Calculated properties

crystal & method & remark & result \\
\hline
P-3m1 PtTe2(0001)/P-3m1 Ta2C(0001) & r²SCAN+rVV10 & - & work of separation 2.33 J/m2; shortest nearest-neighbour distance across the interface 2.69 angstrom; contact potential difference Φ(PtTe2) − Φ(Ta2C) -0.540 eV \\
F-43m GaAs(110) on Fd-3m Si(110) & r²SCAN+rVV10 & - & work of separation 2.58 J/m2; shortest nearest-neighbour distance across the interface 2.36 angstrom; interface dipole barrier -0.260 eV \\
P4/nmm SnO(001)/P2/c Lu2WO6(100) & r²SCAN+rVV10 & - & work of separation 0.577 J/m2; shortest nearest-neighbour distance across the interface 2.73 angstrom; interface dipole barrier 0.289 eV \\
Fm-3m Ag(111)/R-3c InF3(0001) & r²SCAN+rVV10 & this method failed a lab check: work of separation & work of separation 0.593 J/m2 \\
Pt(111) coating on valentinite-structured Sb2O3(100) & r²SCAN+rVV10 & this method failed a lab check: a work of adhesion's change between two substrates & work of separation 0.990 J/m2; work of adhesion W_ad (at most 2γ_metal) 0.993 J/m2; contact angle 122 ° \\
Fm-3m Cs2SnCl6(111)/Fm-3m GeTe(111) & r²SCAN+rVV10 & - & work of separation 0.189 J/m2; shortest nearest-neighbour distance across the interface 3.45 angstrom; interface dipole barrier -0.350 eV \\
I4/mcm Mo5Si3(110)/P41212 TeO2(110) & r²SCAN+rVV10 & this method failed a lab check: work of separation & work of separation 2.77 J/m2 \\
P63/mmc MgMoN2(0001) on P6322 BaAl2O4(10-10), fit 2 & r²SCAN+rVV10 & - & work of separation 2.98 J/m2; shortest nearest-neighbour distance across the interface 1.84 angstrom; interface dipole barrier 1.19 eV \\
P6/mmm TaB2(10-11) on Fm-3m BaSe(100) & r²SCAN+rVV10 & this method failed a lab check: work of separation & work of separation 0.719 J/m2 \\
P-3m1 MgBr2(0001)/Pmc21 InGaN2(010) [wurtzite (10-10)] & r²SCAN+rVV10 & - & work of separation 0.327 J/m2; shortest nearest-neighbour distance across the interface 3.43 angstrom; interface dipole barrier -0.455 eV \\
I4/mmm In(101)/Pnma ZrPtGe(001) & r²SCAN+rVV10 & - & work of separation 2.30 J/m2; shortest nearest-neighbour distance across the interface 2.65 angstrom; contact potential difference Φ(In) − Φ(ZrPtGe) -0.822 eV \\
R32 Ni3S2(01-12)/F-43m GaAs(110) & r²SCAN+rVV10 & this method failed a lab check: work of separation & work of separation 1.87 J/m2 \\